Relaxed structures from a DFT study of the reaction Si2Cl6(g) → Si2Cl5* + Cl* (dissociative adsorption; Si2Cl5 goes to the Si rest atom and Cl to the Si adatom) at an adatom and the nearest rest atom (bare Si and bare Si) on clean Si(111)-2×2 with adatoms

They can include metastable forms and reference structures, such as a clean host or a free molecule. Learned potentials proposed many of the starting structures, and made any amorphous part.

A slab (Cl6H12Si101), relaxed in r2SCAN+rVV10 with the first 36 atoms held:
119
Lattice="13.3149 0 0 6.6575 11.5311 0 0 0 32.5" pbc="T T F"
H 0 0 6
H 6.657 0 6
H 3.329 1.922 6
H 9.986 1.922 6
H 6.658 3.844 6
H 13.315 3.844 6
H 3.329 5.766 6
H 9.986 5.766 6
H 6.657 7.687 6
H 13.315 7.687 6
H 9.986 9.609 6
H 16.644 9.609 6
Si 0 0 7.49
Si 6.657 0 7.49
Si 3.329 1.922 7.49
Si 9.986 1.922 7.49
Si 6.658 3.844 7.49
Si 13.315 3.844 7.49
Si 3.329 5.766 7.49
Si 9.986 5.766 7.49
Si 6.657 7.687 7.49
Si 13.315 7.687 7.49
Si 9.986 9.609 7.49
Si 16.644 9.609 7.49
Si 2.219 0 8.275
Si 8.877 0 8.275
Si 5.548 1.922 8.275
Si 12.205 1.922 8.275
Si 2.219 3.844 8.275
Si 8.877 3.844 8.275
Si 5.548 5.766 8.275
Si 12.205 5.766 8.275
Si 8.877 7.687 8.275
Si 15.534 7.687 8.275
Si 5.548 9.609 8.275
Si 12.205 9.609 8.275
Si 2.216 0.006 10.637
Si 5.548 1.922 10.589
Si 12.213 1.922 10.636
Si 2.217 3.838 10.637
Si 8.873 3.85 10.637
Si 5.556 5.765 10.637
Si 12.206 5.766 10.589
Si 8.873 7.681 10.637
Si 15.531 7.694 10.637
Si 5.549 9.608 10.589
Si 12.212 9.609 10.637
Si 15.531 11.525 10.636
Si 4.45 0.02 11.395
Si 7.743 1.922 11.395
Si 4.451 3.823 11.395
Si 11.108 3.865 11.395
Si 14.402 5.766 11.395
Si 4.451 7.707 11.395
Si 11.108 7.666 11.395
Si 7.744 9.608 11.395
Si 17.766 11.51 11.392
Si 1.11 1.923 11.457
Si 7.768 5.765 11.462
Si 14.424 9.61 11.457
Si 4.475 0.065 13.747
Si 7.691 1.923 13.747
Si 4.478 3.777 13.748
Si 11.133 3.91 13.749
Si 14.35 5.766 13.748
Si 11.134 7.62 13.748
Si 4.478 7.752 13.748
Si 7.691 9.608 13.747
Si 17.792 11.464 13.744
Si 1.11 1.924 13.831
Si 7.768 5.766 13.839
Si 14.424 9.61 13.831
Si 9.987 1.92 14.173
Si 3.33 5.765 14.178
Si 9.986 9.608 14.178
Si 0.005 0.008 14.65
Si 16.635 9.609 14.649
Si 3.32 1.922 14.653
Si 6.662 3.85 14.66
Si 13.319 3.838 14.655
Si 9.979 5.765 14.661
Si 6.662 7.681 14.66
Si 13.32 7.696 14.654
Si 13.318 11.525 14.653
Si 9.982 1.933 16.446
Si 3.333 5.771 16.452
Si 9.981 9.612 16.452
Si 16.783 9.615 17.049
Si 19.898 11.414 17.049
Si 6.584 0.126 17.056
Si 3.471 1.924 17.055
Si 6.585 3.722 17.063
Si 13.245 3.972 17.057
Si 10.13 5.769 17.063
Si 13.244 7.568 17.055
Si 6.584 7.817 17.064
Si 8.93 0.099 17.569
Si 12.094 1.926 17.57
Si 8.931 3.751 17.577
Si 2.276 3.942 17.573
Si 5.442 5.769 17.585
Si 15.59 7.596 17.573
Si 8.929 7.784 17.585
Si 12.093 9.611 17.573
Si 8.928 11.439 17.574
Si 5.543 1.92 18.165
Si 12.211 5.77 18.164
Si 18.855 9.623 18.153
Si 9.986 1.921 18.851
Si 3.332 5.769 18.858
Si 9.984 9.611 18.859
Cl 6.925 3.901 20.981
Cl 9.796 5.587 20.975
Cl 6.492 7.972 21.173
Si 8.198 5.024 22.11
Si 7.076 6.93 22.823
Cl 8.842 3.935 23.703
Cl 5.444 6.395 23.913
Cl 8.317 8.076 23.957

A slab (Cl6H12Si101), relaxed in r2SCAN+rVV10 with the first 36 atoms held:
119
Lattice="13.3149 0 0 6.6575 11.5311 0 0 0 32.5" pbc="T T F"
H 0 0 6
H 6.657 0 6
H 3.329 1.922 6
H 9.986 1.922 6
H 6.658 3.844 6
H 13.315 3.844 6
H 3.329 5.766 6
H 9.986 5.766 6
H 6.657 7.687 6
H 13.315 7.687 6
H 9.986 9.609 6
H 16.644 9.609 6
Si 0 0 7.49
Si 6.657 0 7.49
Si 3.329 1.922 7.49
Si 9.986 1.922 7.49
Si 6.658 3.844 7.49
Si 13.315 3.844 7.49
Si 3.329 5.766 7.49
Si 9.986 5.766 7.49
Si 6.657 7.687 7.49
Si 13.315 7.687 7.49
Si 9.986 9.609 7.49
Si 16.644 9.609 7.49
Si 2.219 0 8.275
Si 8.877 0 8.275
Si 5.548 1.922 8.275
Si 12.205 1.922 8.275
Si 2.219 3.844 8.275
Si 8.877 3.844 8.275
Si 5.548 5.766 8.275
Si 12.205 5.766 8.275
Si 8.877 7.687 8.275
Si 15.534 7.687 8.275
Si 5.548 9.609 8.275
Si 12.205 9.609 8.275
Si 2.215 0.006 10.636
Si 5.548 1.922 10.589
Si 12.212 1.921 10.636
Si 2.215 3.837 10.637
Si 8.873 3.85 10.637
Si 5.556 5.766 10.637
Si 12.206 5.765 10.589
Si 8.874 7.681 10.637
Si 15.531 7.693 10.637
Si 5.547 9.609 10.589
Si 12.213 9.609 10.636
Si 15.53 11.524 10.637
Si 4.45 0.02 11.392
Si 7.744 1.922 11.394
Si 4.45 3.824 11.394
Si 11.108 3.864 11.396
Si 14.401 5.765 11.396
Si 4.45 7.708 11.396
Si 11.109 7.665 11.394
Si 7.742 9.609 11.393
Si 17.765 11.51 11.395
Si 1.108 1.922 11.458
Si 7.768 5.766 11.459
Si 14.425 9.608 11.459
Si 4.475 0.065 13.744
Si 7.691 1.923 13.747
Si 4.477 3.778 13.747
Si 11.134 3.91 13.749
Si 11.136 7.62 13.746
Si 4.476 7.753 13.749
Si 7.689 9.609 13.746
Si 17.791 11.464 13.749
Si 14.422 1.922 13.832
Si 7.768 5.768 13.833
Si 14.348 5.766 13.751
Si 14.426 9.607 13.833
Si 9.987 1.922 14.175
Si 3.329 5.765 14.177
Si 9.985 9.607 14.168
Si 3.319 1.921 14.648
Si 13.319 11.523 14.647
Si 0.004 0.006 14.656
Si 13.319 3.837 14.658
Si 6.662 3.853 14.652
Si 9.978 5.766 14.656
Si 6.661 7.681 14.657
Si 13.319 7.694 14.66
Si 16.636 9.608 14.659
Si 9.985 1.926 16.45
Si 9.982 9.609 16.438
Si 16.641 5.772 16.452
Si 6.586 0.119 17.043
Si 3.467 1.923 17.044
Si 6.585 3.724 17.052
Si 13.24 3.972 17.061
Si 10.132 5.769 17.058
Si 13.24 7.564 17.064
Si 6.583 7.815 17.061
Si 16.789 9.61 17.062
Si 19.896 11.405 17.058
Si 8.931 0.095 17.568
Si 12.096 1.923 17.576
Si 8.929 3.753 17.572
Si 2.273 3.939 17.571
Si 5.437 5.767 17.577
Si 15.587 7.594 17.58
Si 8.931 7.785 17.57
Si 12.09 9.61 17.569
Si 8.93 11.436 17.562
Si 5.547 1.918 18.138
Si 12.204 5.767 18.179
Si 5.548 9.611 18.179
Si 9.986 9.615 18.845
Si 9.982 1.923 18.855
Si 3.327 5.759 18.859
Cl 13.585 11.141 20.832
Cl 2.822 1.802 20.865
Cl 5.561 3.53 21.722
Si 4.373 1.945 22.177
Si 12.245 11.474 22.325
Cl 10.889 9.948 22.361
Cl 3.585 2.224 24.035
Cl 13.26 11.514 24.088

A slab (Cl6H12Si101), relaxed in r2SCAN+rVV10 with the first 36 atoms held:
119
Lattice="13.3149 0 0 6.6575 11.5311 0 0 0 32.5" pbc="T T F"
H 0 0 6
H 6.657 0 6
H 3.329 1.922 6
H 9.986 1.922 6
H 6.658 3.844 6
H 13.315 3.844 6
H 3.329 5.766 6
H 9.986 5.766 6
H 6.657 7.687 6
H 13.315 7.687 6
H 9.986 9.609 6
H 16.644 9.609 6
Si 0 0 7.49
Si 6.657 0 7.49
Si 3.329 1.922 7.49
Si 9.986 1.922 7.49
Si 6.658 3.844 7.49
Si 13.315 3.844 7.49
Si 3.329 5.766 7.49
Si 9.986 5.766 7.49
Si 6.657 7.687 7.49
Si 13.315 7.687 7.49
Si 9.986 9.609 7.49
Si 16.644 9.609 7.49
Si 2.219 0 8.275
Si 8.877 0 8.275
Si 5.548 1.922 8.275
Si 12.205 1.922 8.275
Si 2.219 3.844 8.275
Si 8.877 3.844 8.275
Si 5.548 5.766 8.275
Si 12.205 5.766 8.275
Si 8.877 7.687 8.275
Si 15.534 7.687 8.275
Si 5.548 9.609 8.275
Si 12.205 9.609 8.275
Si 2.215 0.006 10.637
Si 5.548 1.921 10.589
Si 12.213 1.921 10.637
Si 2.215 3.837 10.637
Si 8.873 3.85 10.637
Si 5.555 5.765 10.637
Si 12.206 5.765 10.588
Si 8.873 7.681 10.637
Si 15.53 7.693 10.637
Si 5.547 9.609 10.589
Si 12.212 9.609 10.637
Si 15.53 11.524 10.637
Si 4.45 0.02 11.394
Si 7.743 1.922 11.394
Si 4.45 3.822 11.394
Si 11.108 3.864 11.394
Si 14.401 5.765 11.395
Si 4.45 7.707 11.394
Si 11.108 7.666 11.393
Si 7.742 9.609 11.394
Si 17.765 11.51 11.394
Si 1.11 1.921 11.461
Si 7.767 5.765 11.46
Si 14.424 9.608 11.46
Si 4.475 0.065 13.747
Si 7.69 1.921 13.747
Si 4.476 3.775 13.747
Si 11.134 3.909 13.747
Si 14.347 5.765 13.748
Si 11.134 7.619 13.746
Si 4.476 7.752 13.747
Si 7.689 9.609 13.746
Si 17.792 11.464 13.747
Si 1.109 1.921 13.837
Si 7.767 5.766 13.835
Si 14.423 9.608 13.835
Si 9.986 1.92 14.171
Si 3.328 5.763 14.171
Si 9.985 9.606 14.17
Si 0.003 0.006 14.658
Si 3.321 1.92 14.658
Si 13.318 3.837 14.657
Si 6.661 3.851 14.655
Si 9.979 5.764 14.655
Si 6.66 7.681 14.657
Si 13.318 7.693 14.657
Si 16.635 9.608 14.654
Si 13.317 11.524 14.655
Si 9.988 1.932 16.445
Si 3.328 5.766 16.446
Si 9.983 9.617 16.442
Si 6.583 0.127 17.055
Si 3.477 1.923 17.061
Si 6.584 3.72 17.056
Si 13.242 3.971 17.061
Si 10.133 5.768 17.058
Si 13.239 7.565 17.058
Si 6.582 7.815 17.06
Si 16.789 9.612 17.055
Si 19.897 11.405 17.06
Si 8.931 0.1 17.559
Si 12.095 1.923 17.574
Si 8.93 3.752 17.573
Si 2.275 3.939 17.573
Si 5.437 5.766 17.572
Si 15.587 7.593 17.563
Si 8.931 7.783 17.567
Si 12.091 9.612 17.57
Si 8.931 11.437 17.575
Si 5.553 1.924 18.174
Si 12.206 5.768 18.177
Si 18.859 9.61 18.178
Si 9.988 9.606 18.848
Si 9.981 1.918 18.852
Si 16.641 5.771 18.851
Cl 14.553 9.679 20.367
Cl 4.146 0.287 21.606
Cl 12.005 8.066 21.767
Si 13.459 9.451 22.077
Cl 7.195 1.456 22.247
Si 12.518 11.511 22.658
Cl 14.699 8.828 23.561
Cl 12.088 11.504 24.646
